Computed values

We ran HSE06 on a near-interface V_Ga for SiO2 on polar-face Al0.25Ga0.75N (0.8 Å into the Al0.25Ga0.75N from interface 1, the metal face, (0001), of Al0.25Ga0.75N against SiO2, at a site bonded to 3 N + 1 O) (remark: one site in one model; includes a wider rearrangement of the stack; this method missed its lab check) and found that its E_t − E_v (+1/-2), a-SiO2 is 3.17 eV and its E_CBM(a-SiO2) − ε(+1/-2) is 4.30 eV. When a Ga atom (bonded to 4 O at 1.79 to 1.99 Å) in amorphous gallium zinc oxide with an atomic Ga:Zn ratio of 2:1 (sample 4, generated by quenching, no defect introduced) is calculated with r²SCAN with semicore states (remark: such values missed their lab check; a learned potential made the glass), the ⁷¹Ga quadrupole coupling constant (C_Q) is -33.7 MHz. We ran PBEsol ΔSCF on r²SCAN geometries on a Cu–Sr defect pair (Cu_i–Sr_Hf) in monoclinic hafnium(IV) oxide (P21/c) (charge -1, atom: O with 2 Hf at 2.00 to 2.11 Å, 1 Cu at 2.05 Å and 1 Sr at 2.35 Å, 2.1 Å from the defect) (remark: such values missed their lab check) and found that its O 1s core-level shift relative to the same site in the perfect crystal is -0.40 eV and its ΔE_B(O 1s) relative to the perfect-crystal O site average is -0.64 eV. When the ligand transfer F* + SiF2Cl2 → Cl* + SiF3Cl, which hands Cl to a top La atom (originally bonded to 9 F) on LaF3(0001) (1.33 nm² cell) is calculated with rev-vdW-DF2//r²SCAN+rVV10 (remark: not checked against measurements; other bonds change too), the ΔE_r from isolated reactants to desorbed products is -0.61 eV, the energy change from the separated reactants to the products as adsorbed, desorption not included is -0.97 eV and the ΔE_des of the gaseous product is 0.36 eV.